## rhombohedral Ca4Pt4SiGe3 in No. 146
LDA results
remark: doubtful: it includes the strain energy of another functional's geometry
energy of mixing from CaPtSi and CaPtGe in the P213 structure: -3.603 meV/atom